Simulation summary

With DD-PBE0 on HSE06 geometries, we obtain for Zn on Al's site next to Zn on Al's site in wurtzite AlN (space group P63mc) (charge 0, spin 1, about Cs symmetry, nucleus: Al with 4 N at 1.87 to 1.90 Å, 2.91 Å from the atom with the most spin) (remark: sensitive to the k-mesh) a quadrupole coupling eQVzz/h of ²⁷Al of 4.32 MHz and a net spin on the atom (in its Voronoi cell) of -0.003 electrons.